DFT results

r²SCAN+rVV10 run on K2TcI2Br4 in C2/m finished: mean Bader basin volume (K) = 22.8 Å³, mean Bader basin volume (Tc) = 14.5 Å³, mean Bader basin volume (I) = 45.5 Å³, mean Bader basin volume (Br) = 37.0 Å³
r2SCAN meta-GGA run on rubidium hypophosphite in Pnma finished: shear modulus = 5.7 GPa, Young's modulus = 15.2 GPa, Poisson ratio = 0.34, density = 2.61 g/cm³, hydrostatic bulk modulus = 14.1 GPa, universal anisotropy index = 1.1
r2SCAN meta-GGA run on Ca6InO8 in Fm-3m finished: absorption of a small sphere in water (400 to 700 nm) = 6.5 μm²/μm³, absorption of a small sphere in water (700 to 1350 nm) = 2.7 μm²/μm³
r2SCAN meta-GGA run on Ag3SiP7 in P2_1/m finished: bulk modulus = 80 GPa